Computed values

NiRh₂Sn₆ (P2₁/c) was studied in r²SCAN, where its EFG tensor eigenvalue V_zz for Ni equals 1.68 ×10²¹ V/m², its EFG asymmetry parameter η at the Ni site equals 0.51, its abs(C_Q) for Ni equals 6.59 MHz, its frequency of the uppermost Ni NQR line equals 3.44 MHz, its EFG tensor eigenvalue V_zz for Rh equals -3.18 ×10²¹ V/m² and its EFG asymmetry parameter η at the Rh site equals 0.87.
La₆Bi₂As₃Te (C2/m) was studied in r²SCAN+rVV10, where its EFG tensor eigenvalue V_zz for Bi equals 1.81 ×10²¹ V/m², its EFG asymmetry parameter η at the Bi site equals 0.07, its abs(C_Q) for Bi equals 18.5 MHz, its frequency of the uppermost Bi NQR line equals 3.08 MHz, its EFG tensor eigenvalue V_zz for Te equals -2.62 ×10²¹ V/m² and its EFG asymmetry parameter η at the Te site equals 0.63.
Within r²SCAN+U, ZnMo₂O₄ (Fd3̄m) is found to have an EFG tensor eigenvalue V_zz for Zn of 1.12 ×10²¹ V/m², an EFG asymmetry parameter η at the Zn site of 0.51, an abs(C_Q) for Zn of 3.31 MHz, a frequency of the uppermost Zn NQR line of 0.950 MHz, an EFG tensor eigenvalue V_zz for Mo of 0.85 ×10²¹ V/m² and an EFG asymmetry parameter η at the Mo site of 0.36.
Within r²SCAN+rVV10, BiCrSe3 (P21/m) is found to have an EFG tensor eigenvalue V_zz for Bi of -10.6 ×10²¹ V/m², an EFG asymmetry parameter η at the Bi site of 0.44, an abs(C_Q) for Bi of 109 MHz, a frequency of the uppermost Bi NQR line of 17.8 MHz, an EFG tensor eigenvalue V_zz for Cr of 0.69 ×10²¹ V/m² and an EFG asymmetry parameter η at the Cr site of 0.81.
La₂PdAg (P2₁/m) was studied in r²SCAN, where its EFG tensor eigenvalue V_zz for Pd equals 3.59 ×10²¹ V/m², its EFG asymmetry parameter η at the Pd site equals 0.81, its abs(C_Q) for Pd equals 57.2 MHz, its frequency of the uppermost Pd NQR line equals 15.6 MHz, its EFG tensor eigenvalue V_zz for Ag equals -6.69 ×10²¹ V/m² and its EFG asymmetry parameter η at the Ag site equals 0.88.
Within r²SCAN, HfNiRh₂ (P4/mmm) is found to have an EFG tensor eigenvalue V_zz for Hf of -2.06 ×10²¹ V/m², an EFG asymmetry parameter η at the Hf site of 0.00, an abs(C_Q) for Hf of 168 MHz, a frequency of the uppermost Hf NQR line of 36.1 MHz, an EFG tensor eigenvalue V_zz for Ni of 0.07 ×10²¹ V/m² and an EFG asymmetry parameter η at the Ni site of 0.00.
Within r²SCAN, Na3Pd3Cd2 (P-62m) is found to have an EFG tensor eigenvalue V_zz for Na of -1.42 ×10²¹ V/m², an EFG asymmetry parameter η at the Na site of 0.68, an abs(C_Q) for Na of 3.57 MHz, a frequency of the uppermost Na NQR line of 1.92 MHz, an EFG tensor eigenvalue V_zz for Pd of -7.44 ×10²¹ V/m² and an EFG asymmetry parameter η at the Pd site of 0.49.
Within r²SCAN, Cs₃TbF₆ (Fm3̄m) is found to have an EFG tensor eigenvalue V_zz for Tb of 0.00 ×10²¹ V/m², an EFG tensor eigenvalue V_zz for F of -1.05 ×10²¹ V/m² and an EFG asymmetry parameter η at the F site of 0.00.
Within r²SCAN, CuZrTiS4 (Imma) is found to have an EFG tensor eigenvalue V_zz for Cu of -1.21 ×10²¹ V/m², an EFG asymmetry parameter η at the Cu site of 0.73, an abs(C_Q) for Cu of 6.42 MHz, a frequency of the uppermost Cu NQR line of 3.49 MHz, an EFG tensor eigenvalue V_zz for Zr of 1.37 ×10²¹ V/m² and an EFG asymmetry parameter η at the Zr site of 0.37.
Within r²SCAN+rVV10, Bi₂AuF₁₂ (P1̄) is found to have an EFG tensor eigenvalue V_zz for Bi of 15.6 ×10²¹ V/m², an EFG asymmetry parameter η at the Bi site of 0.90, an abs(C_Q) for Bi of 160 MHz and a frequency of the uppermost Bi NQR line of 24.7 MHz.
C₈H₁₆N₂O₂ (P2₁/c) was studied in r²SCAN+rVV10, where its EFG tensor eigenvalue V_zz for O equals -13.8 ×10²¹ V/m², its EFG asymmetry parameter η at the O site equals 0.48, its abs(C_Q) for O equals 8.53 MHz, its frequency of the uppermost O NQR line equals 2.46 MHz, its EFG tensor eigenvalue V_zz for N equals -9.12 ×10²¹ V/m² and its EFG asymmetry parameter η at the N site equals 0.95.
Zr₂CoAl₃ (P6₃/mmc) was studied in r²SCAN, where its EFG tensor eigenvalue V_zz for Zr equals 2.87 ×10²¹ V/m², its EFG asymmetry parameter η at the Zr site equals 0.00, its abs(C_Q) for Zr equals 12.2 MHz, its frequency of the uppermost Zr NQR line equals 3.67 MHz, its EFG tensor eigenvalue V_zz for Co equals 2.97 ×10²¹ V/m² and its EFG asymmetry parameter η at the Co site equals 0.00.
Within r²SCAN, Mg₁₄NbSb (P6̄m2) is found to have an EFG tensor eigenvalue V_zz for Nb of -1.89 ×10²¹ V/m², an EFG asymmetry parameter η at the Nb site of 0.87, an abs(C_Q) for Nb of 14.6 MHz, a frequency of the uppermost Nb NQR line of 2.28 MHz, an EFG tensor eigenvalue V_zz for Sb of -2.11 ×10²¹ V/m² and an EFG asymmetry parameter η at the Sb site of 0.09.
MgMn3TiO8 (C2/m) was studied in r²SCAN+U, where its EFG tensor eigenvalue V_zz for Mg equals 0.74 ×10²¹ V/m², its EFG asymmetry parameter η at the Mg site equals 0.44, its abs(C_Q) for Mg equals 3.58 MHz, its frequency of the uppermost Mg NQR line equals 1.04 MHz, its EFG tensor eigenvalue V_zz for Ti equals 5.62 ×10²¹ V/m² and its EFG asymmetry parameter η at the Ti site equals 0.47.
Within r²SCAN, Zr₄C₂BiSb (P6̄m2) is found to have an EFG tensor eigenvalue V_zz for C of 0.14 ×10²¹ V/m², an EFG asymmetry parameter η at the C site of 0.00, an EFG tensor eigenvalue V_zz for Bi of -54.7 ×10²¹ V/m², an EFG asymmetry parameter η at the Bi site of 0.00, an abs(C_Q) for Bi of 558 MHz and a frequency of the uppermost Bi NQR line of 93.0 MHz.
SrGeSeO6 (P312) was studied in r²SCAN, where its EFG tensor eigenvalue V_zz for Sr equals -8.08 ×10²¹ V/m², its EFG asymmetry parameter η at the Sr site equals 0.00, its abs(C_Q) for Sr equals 59.6 MHz, its frequency of the uppermost Sr NQR line equals 9.93 MHz, its EFG tensor eigenvalue V_zz for Ge equals 1.78 ×10²¹ V/m² and its EFG asymmetry parameter η at the Ge site equals 0.00.